Calculated properties

When MgCd3SeSTe2 (space group Pm) is calculated with HSE, the theoretical energy band gap is 1.61 eV.

We ran HSE on PdCuAs (space group P4/nmm, no. 129) and found that its atomic volume is 14.9 Å^3/atom.

When Al5BN6 (space group P31m, no. 157) (+1% axial strain in the [0001] direction) is calculated with GGA-PBEsol (remark: without LO-TO splitting), the top zone-centre optical mode is 795 cm-1.

We ran CHGNet 0.3.0 (machine-learned potential) on CoGe2 (space group Cmce) (+3.6% shear strain between [001] and [100]) (remark: without LO-TO splitting) and found that its top zone-centre optical mode is 179 cm-1.

We ran r²SCAN on Sr4PtAu (space group P4/mmm) and found that its wavenumber of the lowest-lying optical phonon at the Brillouin zone centre (negative if imaginary) is 37.59 cm-1.

When Ba2MgBi2 (space group Cmc21) is calculated with vdW-DF-cx, the hole eff. mass (directional harmonic avg.) is 0.176 m_e.

When Al5P2As2Sb (space group Imm2) is calculated with GGA-PBEsol, the atomic volume is 22.9 Å^3/atom.

When TaTe2H (space group R3m, no. 160) is calculated with SCAN, the CBM effective mass is 0.41 m_e.